Computed values

Crystal	Space group	Case	Theory	Remark	Result
O interstitial near the amorphous Al₂O₃/amorphous In₃GaZn₂O₈ interface	-	2.6 Å into amorphous In₃GaZn₂O₈ from interface 2, bonded to 1 O + 1 Zn at charge +1 and to 1 Ga + 1 In + 1 Zn at charge -2	hybrid DFT (HSE06)	one site in one model; the glass itself may hold the carrier; not converged with the cell's size; this method missed its lab check	transition level above valence band of amorphous In3GaZn2O8 (+1/0) 0.94 eV; transition level below conduction band of amorphous In3GaZn2O8 (+1/0) 1.32 eV; transition level above valence band of amorphous Al2O3 (+1/0) 1.43 eV; transition level below conduction band of amorphous Al2O3 (+1/0) 4.00 eV
bare C54-TiSi2(001)	-	C atom (bonded to 3 H and Si; one of 3 alike) of intact adsorbed SiMe3(OMe), coverage 0.64 per nm²	r2SCAN on r2SCAN+rVV10 geometries	the thin slab distorts; the surface is metastable, as it has a lower form; at best metastable, as a reacted form is lower; a bond of the surface opens	Bader charge of C (ground state) -0.76 e; range of the initial-state C 1s shifts over the like atoms (highest less lowest) 0.11 eV
oxidative attack of H₂O₂ together with HCl on the Si–Si bond of the silicon model cluster Si(SiH₃)₂F-SiH₃ in water	-	3 extra waters included explicitly, relative to the preassociated etchant at 1 M, single-step oxidation path	r2SCAN-D4/SMD//B3LYP-D4	this method missed its lab check; the change with temperature is unreliable	log10 of the Eyring rate per bond in s⁻¹ (80 °C, 1 mol/L of preassociated etchant) 0.9
amorphous oxide with a metal composition of In:Ga:Zn = 4:1:1	-	O atom (bonded to 3 In; 3.90 Å from the defect) at an O vacancy holding one H (charge -1; as H on metal; the missing O was bonded to 4 In; nearest metals In at 1.8 Å, In at 2.1 Å, In at 2.5 Å, In at 2.5 Å and Ga at 3.4 Å)	DFT (r2SCAN)	such values missed their lab check; a learned potential made the glass; it may ionize in a larger cell; metals trap two of the electrons, and in HSE06 such forms are almost never as stable as charge +1	quadrupole coupling C_Q of ¹⁷O 4.69 MHz; field-gradient asymmetry η 0.28
reaction CO* → C* + O* on Al/Cu-terminated θ-CuAl2(101)	-	-	rev-vdW-DF2	-	C-O distance in the transition state (breaking bond) 1.94 Å; magnitude of the transition state's imaginary frequency (rigid slab) 337 cm-1; net Bader charge on the adsorbate in the transition state -3.17 e; zero-point correction to the forward barrier -0.02 eV
a-In-Ga-O (cation ratio In:Ga = 1:5)	-	O atom (of a hydroxyl; neighbours Ga at 1.87 Å (which has 4 O), Ga at 2.06 Å (5 O); H at 0.972 Å; 0.97 Å from the defect) at interstitial H (charge +1; as a hydroxyl; nearest metals Ga at 2.4 Å, Ga at 2.5 Å, Ga at 2.6 Å, Ga at 2.8 Å and Ga at 3.1 Å)	DFT (r2SCAN)	such values missed their lab check; a learned potential made the glass; includes a lasting rearrangement of the glass	quadrupole coupling C_Q of ¹⁷O 6.99 MHz; field-gradient asymmetry η 0.71
clean (111) surface of copper	-	C atom (bonded to 3 H and C; one of 3 alike) of intact adsorbed (3-aminopropyl)triethoxysilane, coverage 0.67 × 10¹⁴ cm⁻²	PBEsol ΔSCF on r2SCAN+rVV10 geometries	its lab check passed, but had no case like this	core-level C 1s binding energy (from the Fermi level, calibrated to one measured line) 284.58 eV
amorphous oxide with a metal composition of In:Ga:Zn = 1:1:2	-	O atom (bonded to 1 Ga and 2 Zn; to 1 In, 1 Ga and 2 Zn without the defect; 2.68 Å from the defect) at an O vacancy holding one H (charge +1; as H on metal; the missing O was bonded to 1 In and 2 Zn; nearest metals Zn at 1.9 Å, Zn at 1.9 Å, In at 2.8 Å, Ga at 3.2 Å and Ga at 3.4 Å)	DFT (r2SCAN)	such values missed their lab check; a learned potential made the glass	quadrupole coupling C_Q of ¹⁷O 3.69 MHz; field-gradient asymmetry η 0.60
wurtzite-type AlN with indium substituted on 12.5% and gadolinium on 12.5% of the cation sites	-	zero pressure, single Al₃₆In₆Gd₆N₄₈ SQS realization, lowest switching path found with all atoms free to move independently, 48 f.u.	DFT (r2SCAN)	not checked against measurements	switching barrier 69.1 meV per formula unit
a-Ga-Zn-O (cation ratio Ga:Zn = 2:1)	-	O atom (bonded to 2 Ga and 1 Zn; 3.57 Å from the defect) at interstitial H (charge +1; as a hydroxyl; nearest metals Ga at 2.4 Å, Zn at 2.5 Å, Ga at 2.5 Å, Ga at 2.6 Å and Zn at 3.3 Å)	DFT (r2SCAN)	such values missed their lab check; a learned potential made the glass	quadrupole coupling C_Q of ¹⁷O 5.47 MHz; field-gradient asymmetry η 0.37
splitting of an adsorbed C₂H₄ molecule into 2 CH₂ adspecies on Hf/N-terminated HfN(100)	-	-	harmonic transition-state theory on optB88-vdW//rev-vdW-DF2	the same calculation in rev-vdW-DF2 missed its lab check on barriers	log10 of the forward rate constant in s⁻¹ (200 °C) -2.9; log10 of the forward rate constant in s⁻¹ (300 °C) 0.0; log10 of the forward rate constant in s⁻¹ (400 °C) 2.0; log10 of the backward rate constant in s⁻¹ (300 °C, per site at unit coverages) 5.6; log10 of the reaction probability per collision from the gas (300 °C) -6.3
bare Al(111)	-	reaction SiH2Cl2 → SiH2Cl* + Cl* (dissociative adsorption), 1.10 nm² cell	transition-state theory on rev-vdW-DF2//r2SCAN+rVV10	r2SCAN+rVV10 missed its lab check on barriers; a higher saddle may lie on the way; a lower path may exist	log10 of the rate of crossing the barrier in s⁻¹ (from the gas at 1 Torr, per free site, 100 °C) -2.7; log10 of the rate of crossing the barrier in s⁻¹ (from the gas at 1 Torr, per free site, 200 °C) -1.7; log10 of the rate of crossing the barrier in s⁻¹ (from the gas at 1 Torr, per free site, 300 °C) -1.1; log10 of the rate of crossing the barrier in s⁻¹ (from the gas at 1 Torr, per free site, 400 °C) -0.6; log10 of the rate constant of crossing the barrier in s⁻¹ (from the adsorbed state, 100 °C) -2.5; log10 of the rate constant of crossing the barrier in s⁻¹ (from the adsorbed state, 200 °C) 0.7
amorphous oxide with a metal composition of In:Ga:Zn = 2:3:1	-	O vacancy with one H 3.0 Å away (charge 0; as H on metal; the missing O was bonded to 2 In, 1 Ga and 1 Zn; the metals nearest to the vacant site are In at 1.9 Å, In at 2.0 Å, In at 2.6 Å, In at 2.9 Å and In at 3.4 Å)	DFT (r2SCAN)	not checked against measurements; a learned potential made the glass; the structure isn't a minimum in HSE06; this form is never the stable one in HSE06	standard deviation of the whole ESR pattern from In, Ga and H hyperfine splittings 225.8 mT; standard deviation of the whole ESR pattern from In, Ga and H hyperfine splittings (without the nucleus that adds most) 97.0 mT; participation ratio of the spin (as a share of a cell of about 170 atoms) 0.053
the gas-phase protolysis MoO2(acac)2 + N2H4 → MoO2(NH2NH)(acac) + Hacac	-	Hacac: acetylacetone (enol), acac: acetylacetonate	ωB97X-D3(BJ)	-	reaction entropy at 298 K and 1 bar 23.5 J/(mol K); zero-point contribution to the reaction enthalpy 0.9 kJ/mol
Si₃N₄/Si(001) stack	-	Si atom (bonded to 1 H at 1.48 Å, 2 N at 1.73 to 1.75 Å and 1 Si at 2.41 Å; bonded to the added H; 0.2 Å into the amorphous Si3N4 from the interface) at interstitial H (charge -1; 0.8 Å into the Si from the interface) in a stack	HSE06 ΔSCF	atoms' shifts narrowly missed their lab check; one small model of the interface; the frozen core made Si's shifts 12% too large in test molecules; includes this model's interface dipole	core-level Si 2p binding-energy shift (relative to the mean line inside the Si without the defect) 0.61 eV
reaction CoCp(CO)2* + O* → Co(CO)2* + cyclo[CH(O)CHCHCHCH]* on Co(0001)	-	-	RPBE//rev-vdW-DF2	this method puts whole depositions too far uphill	reaction energy (each species adsorbed separately) 1.34 eV
β-Si₃N₄(0001) surface with 6.0 NH₂/nm² and 6.0 NH/nm²	-	reaction N-H* + SiMe2Cl2 → N-SiMe2Cl* + HCl (first ligand exchange), computational cell spanning 1.50 nm^2	HSE06-D3(BJ)//r2SCAN+rVV10	r2SCAN+rVV10 missed its lab check on barriers; other bonds change too	reverse barrier (from the adsorbed products) 1.35 eV; overall barrier (largest rise from any state to a later one, desorption included) 1.12 eV
Pca2₁ Hf₀.₅Zr₀.₅O₂ with 3.12% Sr on cation sites, compensated by vacancies on 1.56% of O sites	-	biaxially strained (+2%) (111) film, single Zr₁₆Hf₁₅SrO₆₃ SQS, coherent polarization reversal by exchange of the polar and nonpolar spacer layers	HSE06 on r2SCAN+rVV10 geometries	another path to the same state is lower	theoretical band gap (at the transition state) 5.3 eV
polar orthorhombic (Pca21) ZrO2 with Ca on 6.25% of the cation sites and Ta on 12.5% of the cation sites	-	stress-free, one quasi-random Zr26Ta4Ca2O64 cell, uniform polarization reversal with the polar and spacer layers swapping roles	DFT (LDA)	not checked against measurements	energy of the reversed state relative to the start, with the dopants left in place 4.4 meV per formula unit; spontaneous polarization (half the charge switched along c) 54.5 μC/cm²
surface-bound SiBrCl₂ on (210)-oriented HfSi (silicon termination, axial lengths b < c < a)	-	-	optB88-vdW//rev-vdW-DF2	the same calculation in rev-vdW-DF2 missed its lab check; some starts fell apart, so it may be short-lived	formation energy (against HCl(g), SiH4(g), HBr(g) and H2(g)) -4.49 eV
the reaction (Cp)* → cyclo[CCHCHCHCH]* + H* on Rh(100)	-	-	harmonic transition-state theory on rev-vdW-DF2	this method missed its lab check on barriers	log10 of the forward rate constant in s⁻¹ (200 °C) 0.3; log10 of the forward rate constant in s⁻¹ (300 °C) 2.5; log10 of the forward rate constant in s⁻¹ (400 °C) 4.1; log10 of the backward rate constant in s⁻¹ (300 °C, per site at unit coverages) 8.4
amorphous In-Ga-Zn oxide (In:Ga:Zn = 5:1:3)	-	O atom (bonded to 3 In and 1 Zn; 2.98 Å from the defect) at an O vacancy (charge +2; the missing O was bonded to 2 In and 2 Zn; nearest metals In at 2.1 Å, Zn at 2.4 Å, In at 2.6 Å, Zn at 2.8 Å and Zn at 2.8 Å)	LAK on r2SCAN geometries	such values missed their lab check; a learned potential made the glass; includes a lasting rearrangement of the glass	quadrupole coupling C_Q of ¹⁷O -1.75 MHz
bare β-Mo₂N(001)	-	ordered monolayer of the carboxylic acid C7H6O2 (R-COOH → RCOO* + ½ H2, R = phenyl), coverage 3.69 molecules nm⁻², 2 per surface cell	BEEF-vdW on rev-vdW-DF2 geometries	this kind of calculation missed its lab check; r2SCAN+rVV10's magnetism here may be an artefact; such changes were mostly too negative	change in work function on coating -0.83 eV
D1a WNi₄	-	single-crystalline, (100) top surface, I ∥ [001], specularity parameter p = 0 at all surfaces	r2SCAN + a Boltzmann size-effect model	not checked against measurements; its bulk resistivity comes from a calculation that missed its lab check	square-wire resistivity at 295 K (5 nm wide) 33.4 μΩ cm; square-wire resistivity at 295 K (10 nm wide) 25.5 μΩ cm; square-wire resistivity at 295 K (20 nm wide) 21.7 μΩ cm
HfZrO4	Pc	La on Hf's site next to Ta on Hf's site, polar orthorhombic phase, Hf and Zr in alternate (001) planes, charge -2	DFT (r2SCAN)	the ground state's spin is unsure	Bader charge of O (mean over 2 atoms 3.0 Å from the defect's centre) -1.33 e; Bader charge of O (one atom 3.1 Å from the defect's centre) -1.35 e; Bader charge of Zr (one atom 3.2 Å from the defect's centre) 2.66 e; Bader charge of O (one atom 3.3 Å from the defect's centre) -1.32 e; Bader charge of O (mean over 2 atoms 3.7 Å from the defect's centre) -1.31 e; Bader charge of O (mean over 2 atoms 4.0 Å from the defect's centre) -1.34 e
reaction Ru(tmm)(CO)3* → Ru(CH2C(CH)CH2)(CO)3* + H* on Ru(10-15) precovered with 11.8 H per nm²	-	1.69 nm² cell, tmm: trimethylenemethane	r2SCAN+rVV10//rev-vdW-DF2	the same calculation in rev-vdW-DF2 missed its lab check on clean surfaces' barriers; a ligand is bound by another atom than usual	activation barrier from the adsorbed reactant 1.14 eV
a-In-Ga-O (cation ratio In:Ga = 2:1)	-	Ga atom (bonded to 5 O; 2.37 Å from the defect) at interstitial H (charge +1; as a hydroxyl; nearest metals Ga at 2.4 Å, In at 2.6 Å, Ga at 2.7 Å, In at 2.7 Å and Ga at 2.8 Å)	DFT (r2SCAN)	such values missed their lab check; a learned potential made the glass	quadrupole coupling C_Q of ⁷¹Ga -28.9 MHz; field-gradient asymmetry η 0.24
hydroxylated α-cristobalite SiO₂(101) (single silanols, 4.9 OH/nm²)	-	band of the antisymmetric Mo-Cl stretch of Cl bonded to Mo (one mode per cell) at the reacting site after the step O-MoCl4* + N2H4 → O-MoCl3(NHNH2)* + HCl (earlier: MoCl5 binds at O-H and loses Cl as HCl), slab model with a cell area of 1.6 nm²	DFT-PBEsol	such values missed their lab check in r2SCAN+rVV10; the product may have lower forms	harmonic wavenumber 431 cm-1
acid ionization [As(C₆H₄O₂)(OH)](aq) ⇌ H⁺(aq) + [AsO(C₆H₄O₂)]⁻(aq)	-	ligand, in any protonation state: catecholate	r2SCAN-D4/SMD//B3LYP-D4 with no outer waters and a literature proton hydration energy	the same calculation in ωB97M-V/SMD missed its lab check; the method's mean absolute error on like measurements is 4.0 log units	pKa at 25 °C 10.2
amorphous oxide with a metal composition of In:Ga:Zn = 1:2:1	-	36 Ga atoms, no defects, quench #6	DFT (r2SCAN)	such values missed their lab check; a learned potential made the glass	mean size of the quadrupole coupling C_Q of ⁷¹Ga (over all) 17.6 MHz; mean size of the quadrupole coupling C_Q of ⁷¹Ga (over the 30 bonded to 4 O) 17.8 MHz; mean size of the quadrupole coupling C_Q of ⁷¹Ga (over the 6 bonded to 5 O) 16.9 MHz
borophosphosilicate glass with three B and two P to 14 Si (modelled as Si28B6P4O75)	-	one NH3 molecule, at one cell's bottleneck, in a ring of 9 Si, 1 B, 2 P and 12 O atoms, centred 2.25 Å from the nearest atom of the undisturbed glass, closest contact H to O 2.10 Å, at the transition state	r2SCAN+rVV10	the glass is a bond-switching model; the barrier is only a lower bound for its path; a lower path may be missing	harmonic wavenumber of the guest with the glass held still (7th highest mode) 450 cm-1; harmonic wavenumber of the guest with the glass held still (8th highest mode) 270 cm-1; harmonic wavenumber of the guest with the glass held still (9th highest mode) 250 cm-1; harmonic wavenumber of the guest with the glass held still (10th highest mode) 180 cm-1; harmonic wavenumber of the guest with the glass held still (11th highest mode) 160 cm-1
the gas-phase dissociative ionization e⁻ + WOCl4(py) → WOCl3(py) + Cl⁺ + 2 e⁻	-	py: pyridine	B2GP-PLYP-D3(BJ)//ωB97X-D3(BJ)	not checked against measurements	thermochemical threshold energy at 0 K 15.47 eV